Simulation summary

With r2SCAN+rVV10, we obtain for a shorted capacitor of polar (Pca21) ZrO2 (001) between W(110) electrodes (8 cation planes thick, bcc W strained to fit the film, abrupt single-domain model, polarization counted from cubic fluorite, with 1/2 O added for each outermost cation at its top interface, polarized toward the top interface) (remark: not checked against measurements) an out-of-plane polarization at the film center normalized to the bulk value of 93 %. Calculations on a shorted capacitor of polar (Pca21) Hf0.5Zr0.5O2 (001) on Ti-ended TiN(111) and under Ta(110) (8 cation planes thick, ordered alloy, rock-salt TiN and bcc Ta strained to fit the film, abrupt single-domain model, polarization counted from cubic fluorite, polarized away from the top interface) with r2SCAN+rVV10 (remark: not checked against measurements; the film became distorted at an interface) yield an out-of-plane polarization at the film center normalized to the bulk value of 89 %. Calculations on (111)-oriented polar orthorhombic Hf0.5Zr0.5O2 (space group Pca2_1) between short-circuited (0001)-oriented ruthenium electrodes (6 cation planes thick, ordered alloy, hcp Ru strained to fit the film, abrupt single-domain model, polarization counted from cubic fluorite, with Sc in place of all the outermost cations and 1/2 O removed for each outermost cation at its top interface, polarized toward the top interface) with r2SCAN+rVV10 (remark: not checked against measurements) yield an out-of-plane polarization at the film center normalized to the bulk value of 112 %. With r2SCAN+rVV10, we obtain for a shorted capacitor of polar (Pca21) Hf0.5Zr0.5O2 (001) between Mo(110) electrodes (8 cation planes thick, ordered alloy, bcc Mo strained to fit the film, abrupt single-domain model, polarization counted from cubic fluorite, with Mo in place of all the outermost cations and 1 O added for each outermost cation at its top interface, polarized away from the top interface) (remark: not checked against measurements; the film became distorted at an interface) an out-of-plane polarization at the film center normalized to the bulk value of 76 %. With r2SCAN+rVV10, we obtain for (001)-oriented polar orthorhombic Hf0.5Zr0.5O2 (space group Pca2_1) between short-circuited (110)-oriented tungsten electrodes (8 cation planes thick, ordered alloy, bcc W strained to fit the film, abrupt single-domain model, polarization counted from cubic fluorite, with Hf in place of all the outermost cations at its top interface, polarized toward the top interface) (remark: not checked against measurements) an out-of-plane polarization at the film center normalized to the bulk value of 107 %. With r2SCAN+rVV10, we obtain for a shorted capacitor of wurtzite AlN (0001) between TaC(110) electrodes (8 cation planes thick, rock-salt TaC strained to fit the film, abrupt single-domain model) (remark: not checked against measurements; an electrode reconstructed) an out-of-plane polarization at the film center normalized to the bulk value of 100 %.